{"formula": "Ba₂CuNi₃P₈", "sg": "P-4m2, #115", "case": "-1.2% uniaxial strain along [110]", "xc": "PBEsol", "volume [Å3/atom]": 17.4}